(11-20)-oriented Ga2Au2HfBa surface (P-6m2, No. 187), 6.7 Å film; HISS+SOC; density of states within about 0.2 eV of the Fermi energy 0.374 states/eV per atom
HfWO4 (Cmmm), (100) surface, 10.2 Å film; SevenNet-0 (machine-learned potential); surface energy σ 1.12 J/m^2
Y2SSeH2 (P-3m1, No. 164), neutral Se_{S} defect, 54-atom cell; SCAN+rVV10; computed largest energy gap near the Fermi level 2.385 eV; computed gap between the highest occupied and lowest unoccupied levels 2.385 eV
MnTl2GeCl6 (R-3, No. 148); LDA (remark: not the ground state); hole effective mass mh* harmonically averaged over directions 0.458 m0; maximum spin magnetic moment on a single atom 4.652 μ_B
(1 0 0)-oriented RuMoV surface (P4/nmm, No. 129), 7.5 Å film; HSEsol; work function 3.85 eV
K2NaCrF6 (Fm-3m), Co substituting for Cr, 1 in 4; BEEF-vdW (remark: doubtful: the moment doesn't fit the electron count, so bands are partly filled on this k-mesh); total spin moment ms of the cell 12.59 μ_B; maximum spin magnetic moment on a single atom 3.042 μ_B
(1 0 0)-oriented Al2Ag2La surface (P4/nmm, No. 129), 8.8 Å film; HSE06; computed band gap Eg 0.00 eV
Zr2Ge (I4/mmm, No. 139); PET-OMat-S (machine-learned potential) (remark: without LO-TO splitting); maximum zone-center phonon frequency (no LO-TO splitting) 247 1/cm
ZnSr (Pnma, No. 62), neutral C_{i} defect, 32-atom cell, Sr-rich; LDA (remark: doubtful: it includes the strain energy of another functional's geometry); ΔEf 1.48 eV
LiNaB2C2 (Pmm2, No. 25); HSE06; Debye characteristic temperature from elastic data 1065 K
RbNiC2N2Br (I4/mmm); HSE06; computed largest energy gap near the Fermi level 3.345 eV; computed gap between the highest occupied and lowest unoccupied levels 3.345 eV; maximum spin magnetic moment on a single atom 1.657 μ_B
In3BAs2Sb2 (Cm), (010) surface, 4.2 Å film; HSE06; computed Eg^dir 2.057 eV